H interstitial near the o-HfO2(100)/a-SiO2 interface, 4.0 Å on the HfO2 (orthorhombic) side of interface 2, bonded to 1 oxygen at charge +1 but to 3 hafnium at charge -2 / DFT-r2SCAN (remark: one site in one model; a metastable level in HSE06; the H stays a proton, with its electrons on the stack's own atoms; the same calculation in HSE06 missed its lab check) / Et − EV (+1/0, o-HfO2): 4.39 eV / Et − EV (0/-1, o-HfO2): 1.53 eV